DFT results

The reaction O-In(NMe2)2* + H2O → O-In(NMe2)(OH)* + HNMe2 (co-reactant's ligand exchange; following O-H* + In(NMe2)3 → O-In(NMe2)2* + HNMe2; the grafted In is bonded to one O and one OH of the surface) on OH-terminated α-cristobalite SiO₂(101) with 4.9 OH nm⁻² as single silanols (simulation box cross-sectional area: 1.63 nm2) was studied in HSE06-D3(BJ)//r²SCAN+rVV10 (remark: the starting surface has a lower form), where its lowest unoccupied eigenvalue of the final-state slab (E_vac = 0, any gas-phase product removed) equals -1.96 eV.

The etch step (*Ge)2(*GeH)Ge(OH) + H2O(g) + NH3(g) → (*Ge)(*GeH)Ge(OH)2 + *GeH + NH3(g) (H2O breaking the Ge-Ge back bond, with NH3 as the proton's relay) on H/Ge(100)-(2×1) with H-Ge-Ge-H dimers (simulation box with 1.28 nm² in-plane area) was studied in r²SCAN+rVV10 (remark: its k-points omit Γ, so the gap may be too wide), where its lowest unoccupied orbital energy ε_LUMO of the slab relative to E_vac (post-step, any volatile product removed) equals -3.67 eV.